{"formula": "intermetallic HfZrW4", "sg": "F-43m, no. 216", "xc": "vdW-DF-C09", "remark": "doubtful: it includes the strain energy of another functional's geometry", "formation enthalpy [eV/atom]": -0.13}